Computed values

HSE run on trigonal AuInNiSn [P3m1], -0.75% biaxial strain parallel to (11-20) finished: calculated band gap = 0.00 eV
HSE run on trigonal BrNaO6Pd [P312] finished: calculated band gap = 3.20 eV
HSE06+D3(BJ) run on trigonal S3Se3Ti2Zr [P3m1], at 2 gigapascals finished: calculated band gap = 0.00 eV
HISS run on triclinic Ga2H2STe [P1] finished: calculated band gap = 2.50 eV